Calculated properties

ordered Zn0.25Mg0.75 [P-6m2, No. 187]
functional: BEEF-vdW
average DOS within approximately ±0.2 eV of the Fermi level: 0.382 states/eV per atom
⟨vF⟩: 9.090 10⁵ m/s
orientationally averaged unscreened plasma frequency: 7.429 eV
ab-plane unscreened plasma frequency: 7.245 eV
Drude ħω_p (c-axis component): 7.783 eV
direction-averaged ρλ: 9.994 10⁻¹⁶ Ω m²

HfTa3In8 [I4/mmm, No. 139]
functional: rev-vdW-DF2
remark: doubtful: it includes the strain energy of another functional's geometry
E_f: 0.1 eV/atom